Computed values

Calculations on rhombohedral Al2GaInP4 (R3m) with GGA-PBEsol yield an average electron effective mass of 0.34 mₑ.
Calculations on orthorhombic H2ILi (Pmmn) with BEEF-vdW yield an average electron effective mass of 0.41 mₑ.
With mBEEF, we obtain for tetragonal LiNaRaSe4Sn (I-4) an average electron effective mass of 0.69 mₑ.
With LDA, we obtain for rhombohedral Al4AsGa3P6 (R3m) an average electron effective mass of 0.35 mₑ.
Calculations on tetragonal CaCu2S4Si (I-42m) with LDA yield an average electron effective mass of 0.22 mₑ.
Calculations on trigonal Ca2Ga2S5 (P-3m1) with rVV10 yield an average electron effective mass of 0.18 mₑ.
With r²SCAN, we obtain for rhombohedral AsBeCu (R-3m) an average electron effective mass of 0.40 mₑ.
Calculations on monoclinic S2SeSn4Te (Pm) with rVV10 yield an average electron effective mass of 0.25 mₑ.
With r²SCAN, we obtain for tetragonal LaSbO4 (lanthanum orthoantimonate) (I4_1/a) an average electron effective mass of 0.48 mₑ.
Calculations on rhombohedral AsNaS2 (R-3m) with r²SCAN yield an average electron effective mass of 0.24 mₑ.
Calculations on orthorhombic HgMg3Se3Te (Amm2) with LDA yield an average electron effective mass of 0.11 mₑ.
Calculations on BaAgAsO4 (Cmcm) with GGA-PBEsol yield an average electron effective mass of 0.37 mₑ.